First-principles data

When Ru(OH) on the (0001) surface of ruthenium is calculated with rev-vdW-DF2, the shortest ruthenium-ruthenium bond from adsorbate to surface is 2.36 angstrom, the d_Ru–O of the adsorbed species is 1.88 angstrom and the d_O–H of the adsorbed species is 0.98 angstrom.